Calculated properties

Compound, Space group, Case, Functional, Remark, Result
double perovskite IrNd2NaO6, -, at 300 K, r²SCAN, -, lattice thermal conductivity 3.1 W/(m K); isotopically pure lattice thermal conductivity 3.1 W/(m K); lattice thermal conductivity in 100 nm grains 2.3 W/(m K); lattice thermal diffusivity 1.2 mm²/s; isochoric heat capacity 2.57 MJ/(m³ K); heat capacity weighted anharmonic linewidth percent of frequency 2.8
monoclinic PdSiSe3, C2/m, at 600 K, r2SCAN+rVV10, -, lattice thermal conductivity (a) 0.50 W/(m K); lattice thermal conductivity (b) 11 W/(m K); lattice thermal conductivity (c) 0.62 W/(m K)
monoclinic GaCa2SbO6, P21/c, at 600 K, r²SCAN, -, lattice thermal conductivity (a) 3.5 W/(m K); lattice thermal conductivity (b) 3.4 W/(m K); lattice thermal conductivity (c) 3.7 W/(m K)
orthorhombic TaAlSr4O8, Cmmm, at 300 K, r²SCAN, -, lattice thermal conductivity 6.2 W/(m K); isotopically pure lattice thermal conductivity 6.2 W/(m K); lattice thermal conductivity in 100 nm grains 4.2 W/(m K); lattice thermal diffusivity 2.5 mm²/s; isochoric heat capacity 2.47 MJ/(m³ K); heat capacity weighted anharmonic linewidth percent of frequency 2.3
BaAu2SiSe3S, P1, at 300 K, r2SCAN+rVV10, -, lattice thermal conductivity (a) 1.6 W/(m K); lattice thermal conductivity (b) 0.92 W/(m K); lattice thermal conductivity (c) 0.97 W/(m K)
orthorhombic PdSrO3, Cmcm, at 600 K, r²SCAN, -, lattice thermal conductivity (a) 18 W/(m K); lattice thermal conductivity (b) 6.5 W/(m K); lattice thermal conductivity (c) 10 W/(m K)
rhombohedral zirconium(IV) selenide, R-3m, at 300 K, r2SCAN+rVV10, -, lattice thermal conductivity (a) 11 W/(m K); lattice thermal conductivity (b) 11 W/(m K); lattice thermal conductivity (c) 2.3 W/(m K)
tetragonal ordered Sn0.5Ge0.5Se2, P-42c, at 600 K, r2SCAN+rVV10, -, lattice thermal conductivity (a) 0.75 W/(m K); lattice thermal conductivity (b) 0.75 W/(m K); lattice thermal conductivity (c) 0.96 W/(m K)
monoclinic HfMnSe4, P2/m, at 300 K, r2SCAN+rVV10, -, lattice thermal conductivity 5.2 W/(m K); isotopically pure lattice thermal conductivity 5.2 W/(m K); lattice thermal conductivity in 100 nm grains 3.2 W/(m K); lattice thermal diffusivity 3.0 mm²/s; isochoric heat capacity 1.70 MJ/(m³ K); heat capacity weighted anharmonic linewidth percent of frequency 1.8
rhombohedral CrSiSe3, R-3, at 600 K, r2SCAN+rVV10, -, lattice thermal conductivity (a) 12 W/(m K); lattice thermal conductivity (b) 12 W/(m K); lattice thermal conductivity (c) 1.1 W/(m K)
RbTlMgF4, I4mm, at 300 K, r²SCAN, -, lattice thermal conductivity 1.6 W/(m K); isotopically pure lattice thermal conductivity 1.6 W/(m K); lattice thermal conductivity in 100 nm grains 1.4 W/(m K); lattice thermal diffusivity 0.69 mm²/s; isochoric heat capacity 2.29 MJ/(m³ K); heat capacity weighted anharmonic linewidth percent of frequency 6.1
PtGaTaO6, P42nm, at 600 K, r²SCAN, -, lattice thermal conductivity 6.6 W/(m K); isotopically pure lattice thermal conductivity 6.6 W/(m K); lattice thermal conductivity in 100 nm grains 4.6 W/(m K); lattice thermal diffusivity 1.9 mm²/s; isochoric heat capacity 3.48 MJ/(m³ K); heat capacity weighted anharmonic linewidth percent of frequency 3.0
trigonal barium metatantalate, P-31m, at 300 K, r²SCAN, -, lattice thermal conductivity (a) 4.0 W/(m K); lattice thermal conductivity (b) 4.0 W/(m K); lattice thermal conductivity (c) 1.9 W/(m K)
rhombohedral scandium sesquiselenide, R-3m, at 600 K, r2SCAN+rVV10, -, lattice thermal conductivity (a) 3.6 W/(m K); lattice thermal conductivity (b) 3.6 W/(m K); lattice thermal conductivity (c) 0.73 W/(m K)
orthorhombic ordered Mg0.25Zn0.75O, Pmn21, at 600 K, r²SCAN, -, lattice thermal conductivity 12 W/(m K); isotopically pure lattice thermal conductivity 12 W/(m K); lattice thermal conductivity in 100 nm grains 7.1 W/(m K); lattice thermal diffusivity 3.6 mm²/s; isochoric heat capacity 3.28 MJ/(m³ K); heat capacity weighted anharmonic linewidth percent of frequency 2.5
trigonal ordered MoTe0.5Se1.5, P3m1, at 600 K, r2SCAN+rVV10, -, lattice thermal conductivity 13 W/(m K); isotopically pure lattice thermal conductivity 13 W/(m K); lattice thermal conductivity in 100 nm grains 7.7 W/(m K); lattice thermal diffusivity 6.9 mm²/s; isochoric heat capacity 1.86 MJ/(m³ K); heat capacity weighted anharmonic linewidth percent of frequency 0.75
trigonal Co3Fe2Ge, P-3m1, at 300 K, r²SCAN, "metallic, and in good metals electrons carry most of the heat; the lattice part leaves out scattering by electrons, so may be too high", lattice thermal conductivity (a) 32 W/(m K); lattice thermal conductivity (b) 32 W/(m K); lattice thermal conductivity (c) 32 W/(m K)
triclinic InPSeS3, P1, at 300 K, r2SCAN+rVV10, -, lattice thermal conductivity (a) 2.8 W/(m K); lattice thermal conductivity (b) 2.7 W/(m K); lattice thermal conductivity (c) 3.0 W/(m K)
monoclinic Nb3O7F, Cm, at 600 K, r²SCAN, -, lattice thermal conductivity 4.1 W/(m K); isotopically pure lattice thermal conductivity 4.1 W/(m K); lattice thermal conductivity in 100 nm grains 3.7 W/(m K); lattice thermal diffusivity 1.3 mm²/s; isochoric heat capacity 3.09 MJ/(m³ K); heat capacity weighted anharmonic linewidth percent of frequency 6.1
orthorhombic silicon diarsenide, -, at 600 K, r2SCAN+rVV10, -, lattice thermal conductivity 7.5 W/(m K); isotopically pure lattice thermal conductivity 7.6 W/(m K); lattice thermal conductivity in 100 nm grains 4.9 W/(m K); lattice thermal diffusivity 4.4 mm²/s; isochoric heat capacity 1.73 MJ/(m³ K); heat capacity weighted anharmonic linewidth percent of frequency 1.1
orthorhombic indium(II) sulfide, Pnnm, at 600 K, r²SCAN, -, lattice thermal conductivity (a) 1.6 W/(m K); lattice thermal conductivity (b) 3.1 W/(m K); lattice thermal conductivity (c) 4.3 W/(m K)
monoclinic TaLaN3, Cm, at 300 K, r²SCAN, -, lattice thermal conductivity (a) 5.8 W/(m K); lattice thermal conductivity (b) 10 W/(m K); lattice thermal conductivity (c) 5.2 W/(m K)
Ba2AgF8, Immm, at 300 K, r²SCAN, -, lattice thermal conductivity 1.2 W/(m K); isotopically pure lattice thermal conductivity 1.2 W/(m K); lattice thermal conductivity in 100 nm grains 1.1 W/(m K); lattice thermal diffusivity 0.51 mm²/s; isochoric heat capacity 2.41 MJ/(m³ K); heat capacity weighted anharmonic linewidth percent of frequency 5.5
Mg2CoH5, P4/nmm, at 300 K, r²SCAN, -, lattice thermal conductivity 8.9 W/(m K); isotopically pure lattice thermal conductivity 9.1 W/(m K); lattice thermal conductivity in 100 nm grains 6.6 W/(m K); lattice thermal diffusivity 3.3 mm²/s; isochoric heat capacity 2.67 MJ/(m³ K); heat capacity weighted anharmonic linewidth percent of frequency 6.0
alpha-distrontium divanadate, -, at 300 K, r²SCAN, -, lattice thermal conductivity 1.1 W/(m K); isotopically pure lattice thermal conductivity 1.1 W/(m K); lattice thermal conductivity in 100 nm grains 1.0 W/(m K); lattice thermal diffusivity 0.50 mm²/s; isochoric heat capacity 2.15 MJ/(m³ K); heat capacity weighted anharmonic linewidth percent of frequency 3.9
triclinic V3SnO8, P1, at 300 K, r2SCAN+U, -, lattice thermal conductivity (a) 11 W/(m K); lattice thermal conductivity (b) 11 W/(m K); lattice thermal conductivity (c) 8.5 W/(m K)
wurtzite beryllium monoxide, -, at 600 K, r²SCAN, -, lattice thermal conductivity (a) 140 W/(m K); lattice thermal conductivity (b) 140 W/(m K); lattice thermal conductivity (c) 140 W/(m K)
trigonal ScCuS2, P3m1, at 300 K, r²SCAN, -, lattice thermal conductivity (a) 4.8 W/(m K); lattice thermal conductivity (b) 4.8 W/(m K); lattice thermal conductivity (c) 3.6 W/(m K)
CaMg6NiO8, P4/mmm, at 600 K, r2SCAN+U, -, lattice thermal conductivity (a) 8.0 W/(m K); lattice thermal conductivity (b) 8.0 W/(m K); lattice thermal conductivity (c) 7.0 W/(m K)
Na2PtC2, P-3m1, at 300 K, r²SCAN, -, lattice thermal conductivity (a) 2.2 W/(m K); lattice thermal conductivity (b) 2.2 W/(m K); lattice thermal conductivity (c) 22 W/(m K)
hexagonal CoNa6Se4, P63mc, at 300 K, r²SCAN, -, lattice thermal conductivity (a) 1.0 W/(m K); lattice thermal conductivity (b) 1.0 W/(m K); lattice thermal conductivity (c) 1.1 W/(m K)
αII-oxovanadium(V) phosphate, -, at 300 K, r2SCAN+rVV10, -, lattice thermal conductivity (a) 14 W/(m K); lattice thermal conductivity (b) 14 W/(m K); lattice thermal conductivity (c) 2.9 W/(m K)